{"compound": "B4P3Bi", "space_group": "Amm2", "method": "DFT (PBEsol)", "frequency of the lowest Γ-point optical mode (negative values denote imaginary frequencies) [cm-1]": 97.61}
{"compound": "Mn2RuGa", "space_group": "P4/mmm", "method": "WC", "remark": "not the ground state", "electronic density of states near the Fermi level (within about 0.2 eV) [states/eV per atom]": 0.911, "mean Fermi speed [10⁵ m/s]": 2.937, "spin polarisation of the electronic states near the Fermi level [%]": 30.60, "maximum site-projected spin moment [μB]": 2.163, "magnetocrystalline anisotropy energy (positive for an easy axis) [meV per atom]": 0.165, "K_MCA (> 0 for an easy axis) [MJ/m³]": 2.084}
{"compound": "MnCu2TeO6", "space_group": "R3", "method": "MS-PBEl", "electronic density of states near the Fermi level (within about 0.2 eV) [states/eV per atom]": 0.630, "spin polarisation of the electronic states near the Fermi level [%]": -50.92, "maximum site-projected spin moment [μB]": 2.670}
{"compound": "BrI", "space_group": "Cmcm", "system": "started as Cmc21", "method": "RPA@r2SCAN", "remark": "doubtful: it includes the strain energy of another functional's geometry", "formation energy per atom [eV atom⁻¹]": -0.18, "experiment": "BrI (Cmc21): formation enthalpy -10.5 kJ/mol, or -0.0544 eV/atom (298 K)"}